DFT (LDA) gives Ruddlesden-Popper-type Sr₃Ti₂O₇ (single-domain I4/mmm phase at 0 K, (001) thin film with -0.5% in-plane biaxial strain, axes as in the undistorted RP cell, a ≤ b, strain held fixed) (remark: the same calculation in r2SCAN+rVV10 missed its lab check) a through-thickness large-signal dielectric constant κ for a ±1 MV/cm field swing of 28.3, an out-of-plane polarization change ΔP_⊥ under an applied field of 1 MV/cm of 2.42 μC/cm² and a stored energy density at an out-of-plane field of 1 MV/cm of 1.21 J/cm³.
ωB97X-D3(BJ) gives gaseous MoCl(OH) (name: chloro(hydroxo)molybdenum) a r(Mo-Cl) of 2.286 Å, a r(Mo-O) of 1.892 Å and a Cl–Mo–O valence angle of 135 degrees.